First-principles data

HSE run on h-BN, defect pair of substitutional aluminum on the boron site and substitutional carbon on the boron site (Al_B–C_B), at the measured lattice, charge 0, spin 1/2, about C1 symmetry, nucleus: B with 3 N at 1.43 to 1.44 Å, 2.47 Å from the atom with the most spin (remark: in a test radical the isotropic part was over 25% off the all-electron value) finished: A(¹¹B) principal value (smallest in magnitude) = -0.62 MHz, boron-11 HFC principal value (second largest in magnitude) = 1.56 MHz, largest-magnitude principal value of the ¹¹B hyperfine tensor = 6.05 MHz, core-polarization correction to the ¹¹B Fermi-contact hyperfine coupling = -3.28 MHz